Formula	Space group	Theory	ΔHf [eV per atom]
NaGdTiGeO₆	P-1, #2	r²SCAN+U	-2.9
CaNH	Pnma, #62	DFT (PBE)	-0.8